Calculated properties

PBEsol run on FeGe2 (space group I4/mcm) finished: R at 589 nm = 49.54 %, RI at 589 nm = 3.841, absorption index k at 589 nm = 2.648, RI at 193 nm = 1.200, absorption index k at 193 nm = 3.085
PBEsol run on Co2 Cu1 O4 Pt1 (space group P2/c, #13), at 6 GPa (remark: doubtful: two programs disagree under PBEsol) finished: D(E) averaged from about 0.4 eV below to about 0.4 eV above EF = 0.523 states/eV per atom
PBEsol+D3(BJ) run on Cu4 Ga1 Mg3 (space group I4/mmm, #139) finished: theoretical band-gap energy = 0.00 eV
MACE-MPA-0 (machine-learned potential) run on Bi1 O6 Os1 Sr2 (space group R-3, #148), on the lattice of Ba2OsBiO6 finished: compression modulus = 91 GPa